crystal & space group & system & method & remark & result \\
\hline
MgY3O & Pm-3m & - & vdW-DF3-opt2 & without LO-TO splitting & top zone-centre optical mode 369 cm^-1 \\
KAlSe$_{2}$ & I$\bar{4}$2d & - & r²SCAN & - & E$_{form}$ -1.3 eV/atom \\
CaNiPN & P4/nmm & - & PBEsol & - & elastic tensor component C$_{33}$ 283.6 GPa; elastic tensor component C$_{44}$ 77.78 GPa; Voigt-Reuss-Hill Poisson ratio ν$_{VRH}$ 0.272; speed of sound (longitudinal, polycrystalline) 7.060 km/s; shear sound speed (polycrystalline) 3.950 km/s; Debye temperature Θ$_{D}$ from the average sound velocity 553.5 K \\
1T-HfS$_{2}$ & P$\bar{3}$m1 & - & r²SCAN+D3(BJ)-ATM & - & V/N 23 A^3/atom \\
SnO & Pmn2$_{1}$ & +2% biaxial strain in the (001) plane, other dimensions held & LDA & doubtful: it relaxed to a cell whose proportions differ from the given one's by over 8% & lowest Γ-point phonon frequency excluding acoustic modes (imaginary reported as negative) 99.53 cm^-1 \\
Ta$_{4}$Cr$_{3}$RuN$_{4}$ & I4mm & - & PBEsol & - & E$_{form}$ -0.8 eV/atom \\
Sc$_{2}$NiIn & P4/mmm & - & PBEsol & - & Debye temperature Θ$_{D}$ from the average sound velocity 339.3 K \\
Mn$_{2}$RhB$_{2}$ & Cmmm & - & vdW-DF-cx & - & average DOS within approximately ±0.2 eV of the Fermi level 0.683 states/eV per atom; spin polarization near the Fermi level -11.89 %; largest on-site spin moment 2.446 Bohr magnetons \\
LaCu$_{2}$BiO$_{2}$Se$_{2}$ & P4mm & - & SevenNet-l3i5 (machine-learned potential) & - & E$_{form}$ -1.3 eV/atom \\
ordered Al$_{0.5}$Ga$_{0.5}$As$_{0.25}$Sb$_{0.75}$ & Pmm2 & - & r²SCAN & - & average electron effective mass 0.13 mₑ \\
AuSn & P6/mmm & on the lattice of CuSn & HSE03 & - & lowest Γ-point phonon frequency excluding acoustic modes (imaginary reported as negative) -93.77 cm^-1 \\
NiIn$_{2}$ & Fm$\bar{3}$m & +1% biaxial strain in the (001) plane & WC & - & average DOS within approximately ±0.2 eV of the Fermi level 0.459 states/eV per atom; Fermi-surface average of v$_{F}$ 9.342 10⁵ m/s; E$_{strain}$ 2.022 meV/atom; mean in-plane normal stress in the tension-positive convention 1.627 GPa \\
Na2Li2Cl3Br & P4/mmm & - & MACE-MPA-0+D3(BJ) (machine-learned potential) & - & B$_{0}$ 30 GPa \\
LuInTa2O8 & Cm & - & r²SCAN & - & mass density 7.446 g/cm^3; average nearest-neighbor distance 1.953 angstrom; a-axis length 13.25 angstrom; b lattice parameter 3.920 angstrom; unit-cell edge length c 7.002 angstrom; β angle of the conventional unit cell 107.0 ° \\
ordered Zn$_{0.5}$Hg$_{0.5}$Se$_{0.5}$Te$_{0.5}$ & P3m1 & +3% biaxial strain in the (001) plane & PET-OMAD-S (machine-learned potential) & without LO-TO splitting & top zone-centre optical mode 209 cm^-1 \\
LaCuBi$_{2}$ & P4/nmm & - & PBEsol & - & elastic tensor component C$_{44}$ 29.70 GPa; Voigt-Reuss-Hill Poisson ratio ν$_{VRH}$ 0.294; speed of sound (longitudinal, polycrystalline) 3.266 km/s; shear sound speed (polycrystalline) 1.763 km/s; Debye temperature Θ$_{D}$ from the average sound velocity 198.6 K \\